- FeRhGe2 (Pmc21): DFT-r2SCAN 3d orbital population per Fe atom (occupied states) 6.7, barycentre of the filled part of the Fe 3d band referenced to the Fermi energy -2.94 eV, 4d orbital population per Rh atom (occupied states) 8.4, barycentre of the filled part of the Rh 4d band referenced to the Fermi energy -2.99 eV, 4s orbital population per Ge atom (occupied states) 1.4, barycentre of the filled part of the Ge 4s band referenced to the Fermi energy -9.11 eV
- Zr2CoAl3 (#194): DFT-r2SCAN 4d orbital population per Zr atom (occupied states) 3.1, barycentre of the filled part of the Zr 4d band referenced to the Fermi energy -1.68 eV, 3d orbital population per Co atom (occupied states) 7.9, barycentre of the filled part of the Co 3d band referenced to the Fermi energy -1.81 eV, 3p orbital population per Al atom (occupied states) 2.4, barycentre of the filled part of the Al 3p band referenced to the Fermi energy -3.11 eV
- Rb2Zn2OS2 (#12): DFT-r2SCAN 4p orbital population per Rb atom (occupied states) 6.0, occupied Rb 4p band centre relative to the VBM -10.21 eV, 3d orbital population per Zn atom (occupied states) 9.9, occupied Zn 3d band centre relative to the VBM -5.64 eV, 2p orbital population per O atom (occupied states) 5.4, occupied O 2p band centre relative to the VBM -1.50 eV
- CaIrSn (P4/nmm): DFT-r2SCAN 5d orbital population per Ir atom (occupied states) 8.3, barycentre of the filled part of the Ir 5d band referenced to the Fermi energy -2.79 eV, 5s orbital population per Sn atom (occupied states) 1.6, barycentre of the filled part of the Sn 5s band referenced to the Fermi energy -7.98 eV, 5p orbital population per Sn atom (occupied states) 3.3, barycentre of the filled part of the Sn 5p band referenced to the Fermi energy -3.11 eV